K2AgBi in #63, under uniaxial strain of -1.5% in the [100] direction / HSE06@PBE / computed band gap 1.2 eV
GaBAsSb in #71 / PET-OMAD-S (machine-learned potential) / lowest optical phonon at the zone centre (negative if imaginary) -289.9 cm⁻¹